DFT results

rev-vdW-DF2 predicts that the band of the Si-O stretch of O bonded to C and Si (mixed with the O-C stretch of CH3 bonded to O; motion of the slab's own bonds; 8 modes per cell) on α-cristobalite SiO2(101) with 4.9 OCH3 per nm² (1.6 nm² cell) (remark: such values missed their lab check in r2SCAN+rVV10; less sure, as it couples to atoms that were held) has an intensity-weighted mean harmonic frequency of 806 cm^-1. HSE06 gives Y on Hf's site next to Zr on Hf's site in HfO2 (Pca21) (charge +1, spin 1, about C1 symmetry, nucleus: O with 2 Hf at 2.10 to 2.14 Å, 1 O at 2.31 Å and 1 Y at 2.37 Å, 4.39 Å from the atom with the most spin) (remark: the electron may be partly the host's own) a PAW-sphere p spin population of the atom of 0.491 electrons.